Computed values

Compound & Space group & System & Method & Strain normal to the (001) plane [%] \\
\hline
MnAu$_{4}$Mg$_{3}$ & I4/mmm, No. 139 & (001) biaxial strain, ε = +1.5% & DFT-PBEsol & -2.105 \\
Fe$_{3}$Pt$_{12}$Al & P4/mmm, No. 123 & (001) biaxial strain, ε = +2.25% & DFT-PBEsol & -2.733 \\
UFe2Si2 & I4/mmm & under biaxial strain of +2.25% in the (001) plane & DFT-PBEsol & -1.337 \\
scheelite GdNbO$_{4}$ & - & (001) biaxial strain, ε = +1.2% & DFT-PBEsol & -0.836 \\